With r²SCAN, we obtain for CaAgIrF6 (P-31c, #163) a field gradient Vzz (Ir) of -4.25 ×10²¹ V/m², a field gradient's asymmetry (Ir) of 0.00, a quadrupole coupling size (Ir) of 83.9 MHz and a highest NQR line (Ir) of 42.0 MHz. Calculations on a substitutional silver impurity at the mercury site (Ag_Hg) in mercury(II) hydroxide nitrate (P2_1/c, #14) (Δμ from equilibrium with the host's decomposition products) with r2SCAN+rVV10 with HSE06 band edges yield a formation energy with Fermi level in mid gap of 0.59 eV. With r²SCAN, we obtain for the 193Ir Mössbauer spectrum of WNiIr2 (Pmmm, #47) a quadrupole splitting (Ir) of 0.81 mm/s, a field gradient Vzz (Ir) of 5.14 ×10²¹ V/m² and a field gradient's asymmetry (Ir) of 0.34. Calculations on InVTe3 (P2_1/m, #11) with r2SCAN+SOC yield a magnetic anisotropy constant of 0.17 MJ/m³ and a magnetic anisotropy energy of 0.15 meV per magnetic atom. With r2SCAN+rVV10 with HSE06 band edges, we obtain for a film of BiInO3(010) on cubic CdS(110) (remark: this method missed its lab check) a conduction offset (film less substrate) of 1.21 eV. Calculations on TaCo3Ga2 (P-3m1, #164) with r2SCAN+SOC yield an orbital moments (spins along c, Ta) of 0.009 μB and an orbital moments (spins along a, Ta) of 0.018 μB. With r²SCAN, we obtain for LaY2Rh (Pnma) a field gradient Vzz (La) of -7.96 ×10²¹ V/m², a field gradient's asymmetry (La) of 0.96, a quadrupole coupling size (La) of 39.6 MHz, a highest NQR line (La) of 7.65 MHz, a field gradient Vzz (Y) of -5.02 ×10²¹ V/m² and a field gradient's asymmetry (Y) of 0.86. Calculations on Cs3BiF7 (Cm, #8) with r²SCAN yield a mean electron mass of 9.70 m_e. Calculations on Na2ZrSb2Se6 (C2/m, #12) with r2SCAN+rVV10 shifted to the HSE06 gap yield a direct absorption at 589 nm of 34 per μm. With r2SCAN+U+rVV10 shifted to the HSE06 gap, we obtain for Tl2Ni(SeO3)2 (C2/m, #12) a refractive index at long wavelengths of 2.05, an electronic permittivity of 4.19, a refractive index at 589 nm of 2.12, a birefringence at long wavelengths of 0.128, a birefringence at 589 nm of 0.132 and an onset of direct absorption at 1 per μm of 2.86 eV. With r2SCAN with HSE06 band edges, we obtain for a substitutional europium impurity at the barium site (Eu_Ba) in palmierite-type tribarium phosphate (Wyckoff 3a (0, 0, 0), at the chemical potential limit that most favors the defect) a formation energy with Fermi level at valence band top (charge +1) of -2.12 eV and a formation energy with Fermi level at valence band top (charge 0) of 0.32 eV. With r²SCAN, we obtain for BaLa2Rh9 (R-3m, #166) an energy above hull of 27 meV/atom.